- MoSi2, step along [1-10] on the (110) surface, C11b structure, unreconstructed, one layer high, from the vicinal (3 3 -2) surface with terraces 11.7 Å wide, lowest-energy edge termination in PBEsol at midway chemical potentials, whose least coordinated atom is Si with 5 neighbours, with 1 more Si atom per period than the crystal and its terraces would have: RPBE on rescaled PBEsol geometries (remark: such dipoles came out smaller than the few measured ones) dipole moment per step-edge period μ_step (positive for a work function decrease) -0.186 D
- HfSSe on HfS2 with the Se plane at the interface (Se-Hf-S upward), sliding from AbC AbC to AbC BcA stacking, sites labeled bottom to top, uppercase for anions and lowercase for cations, strained to the same lattice parameter: rev-vdW-DF2 (remark: not checked against measurements) unit cell length a 3.645 Å, change in the potential step ΔV = V(vacuum above) − V(vacuum below) 33.6 mV, magnitude of ΔP_2D/2 on switching (out-of-plane dipole per unit area) 0.149 pC/m
- amorphous SiO2 with 4.1×10¹⁴ OH/cm², reaction O-H* + O-Sb(NMe2)2* → (O)2Sb(NMe2)* + HNMe2 (later ligand exchange; following O-H* + Sb(NMe2)3 → O-Sb(NMe2)2* + HNMe2; the grafted Sb is bonded to one O of the surface), surface supercell of 1.45 nm²: r²SCAN+rVV10 (remark: not checked against measurements; may be largely strain; one patch of a glass that a learned potential made) overall reaction energy, products separated 0.82 eV, energy of reaction to the adsorbed products (desorption not included) -0.02 eV, E_des of the gaseous product 0.85 eV
- the gas-phase dissociative ionization e⁻ + SiI(OMe)3 → SiI(OMe)2 + OCH3⁺ (rearranged) + 2 e⁻: CCSD(T)//ωB97X-D3(BJ) (remark: not checked against measurements) thermochemical onset at 0 K 12.34 eV
- O-substituted restructured clean β-Si3N4(0001) (2 N → 3 O, 1.3 per nm²), cell area 1.50 nm²: rev-vdW-DF2//r²SCAN+rVV10 (remark: a rebuilt layer, which a real surface needn't reach) vacuum potential energy step change from the unmodified surface, relative to the deep-slab potential 0.25 eV
- HfSiO4 in I41/amd, Mn on Hf's site, charge +2, spin 5/2, about Cs symmetry, nucleus: O with 1 Si at 1.72 Å and 1 Mn at 2.07 Å, 2.07 Å from the atom with the most spin: HSE06 (remark: the sign means little, as η is near 1) ¹⁷O quadrupole coupling constant 3.74 MHz, quadrupolar asymmetry parameter ηQ 0.93
- hexagonal GeO2, Si_Ge–Si_Ge complex, charge 0, C1 symmetry, local vibrational mode: the 3rd highest of 16: r2SCAN (remark: its lab check passed, but had no case like this; may lie within the host's longitudinal optical band) vibrational frequency in the harmonic approximation 1032 cm-1, harmonic LVM frequency (²⁸Si → ³⁰Si at both defect Si atoms) 1024 cm-1
- Ru in P63/mmc, hexagonal, B-O pair (interstitial B and interstitial O), supercell with 96 lattice sites: PBEsol on rescaled r²SCAN geometries (remark: not checked against measurements; may not be converged with the cell's size; only an order of magnitude, with no vibrational entropy) base-10 logarithm of the mass-action constant for pair formation at 100 °C (dilute solution, concentrations per host atom) 1.7, base-10 logarithm of the mass-action constant for pair formation at 400 °C (dilute solution, concentrations per host atom) 1.4